Computed values

Formula	Space group	Case	Method	Remark	Surface energy per unit area [J m-2]
CoCuAl₃	R3m	(112̄0) surface, t_film = 6.8 Å	r2SCAN	doubtful	1.27
CoCu₂Al₄	Cm	(010) surface, t_film = 5.5 Å	HISS	doubtful: it includes the strain energy of another functional's geometry	1.18
Li₂TaO₃	C2/m	(010) surface, t_film = 13.2 Å	PBEsol	-	1.86
Cd5S2Se3	C2	(100) surface, 18.9 Å film	LDA	doubtful: it includes the strain energy of another functional's geometry	0.79
Ti₂Ag	I4/mmm	(101) surface, t_film = 11.3 Å	EAM (force field)	-	1.36
Fr₂Se₃	Cmc2₁	(110) surface, t_film = 6.5 Å	r²SCAN+D3(BJ)	-	0.22
Ti₆BP₂	P6̄2m	(101̄0) surface, t_film = 22.6 Å	PET-OMat-S (machine-learned potential)	-	1.99
Zr2VN2	C2/m	(110) surface, 8.2 Å film	BEEF-vdW	doubtful: it includes the strain energy of another functional's geometry	2.58
TaMn	Pm3̄m	(110) surface, t_film = 8.6 Å	optPBE-vdW	doubtful: it includes the strain energy of another functional's geometry	3.02
ZrRuCoGa	F4̄3m	(110) surface, t_film = 6.5 Å	HSE06	doubtful: it includes the strain energy of another functional's geometry	2.44
NbWMo4	Cmm2	(010) surface, 6.7 Å film	HSE12s+SOC	doubtful: it includes the strain energy of another functional's geometry	3.38
LaIr	P6₃/mmc	(101̄0) surface, t_film = 11.5 Å	PBEsol	-	1.03